First-principles data

Within RPBE, OH adsorbed on bare Pd(111) (coverage 0.95 per nm², intact) (remark: the same calculation in r2SCAN+rVV10 missed its lab check) is found to have an Ead (negative values indicate attraction to the surface) of -2.03 eV.

Within PW6B95-D3(BJ)//ωB97X-D3(BJ), the gas-phase proton-transfer reaction SiCl(CH3)3 + HCl → SiCl2(CH3)2 + CH4 is found to have a ΔrH(298 K) of -103.8 kJ/mol.

Within r2SCAN+rVV10, the (10-10) 180° domain wall in wurtzite Al0.500Zn0.250Ti0.250N (IDB* zigzag wall, one random alloy configuration, 216-site supercell) is found to have an a (single domain) of 3.194 angstrom and a lattice parameter c of a single domain of 5.042 angstrom.

gaseous GeH3(SiH3) (name: (silyl)germane) was studied in ωB97M-V//ωB97X-D3(BJ) (remark: not checked against measurements; the ion is at best metastable), where its adiabatic EA equals -0.43 eV and its vertical photodetachment energy of the anion equals 0.89 eV.

Within a collision-limit estimate on PBE0-D3(BJ) with Lindemann falloff, the gas-phase reaction cyclo[C(CH(CH3)2)CH2CH2CH(CH3)CH2CH] → cyclo[C(CH(CH3)2)CH2CH2CH(CH3)CHCH] + H (remark: not checked against measurements) is found to have a log10 of the upper limit to the rate constant in s⁻¹ at 300 °C in 100 Pa of N2 of -13.1.

Within PBE0-D3(BJ), the gas-phase reaction TiPh(NMe2)3 → Ti(NMe2)3 + Ph is found to have a Ti-C internuclear distance to the outgoing ligand in the undissociated reactant of 2.120 angstrom, a Σ(Wiberg-Mayer bond orders) to the leaving ligand of 0.72, a relaxed force constant of the bond that breaks of 182 N/m, a Bader charge of the leaving ligand in the reactant of -0.58 e and a ΔE_elec for dissociation into unrelaxed fragments of 358 kJ/mol.

initially bare AlN(10-10), after adsorbing 4.3 H per nm² (0.93 nm² cell) was studied in HSE06//r2SCAN+rVV10, where its ΔE_vac vs. the unmodified surface (referenced to the potential deep in the slab) equals 0.45 eV.

Mn on Y's site in cubic Y2O3 [Ia-3] (in its lowest form at each charge) was studied in r2SCAN (remark: the supercell may bias an open shell's anisotropy; not checked against measurements), where its lowest principal value of the defect elastic dipole, q = -1, Fermi energy at the valence-band maximum (expansion positive) equals -4.2 eV, its intermediate principal value of the elastic dipole tensor (positive = expansive) for charge state -1, Fermi level at the VBM equals -4.2 eV and its elastic dipole tensor, max. principal value (q = -1, EF at VBM, > 0 for expansion) equals -0.9 eV.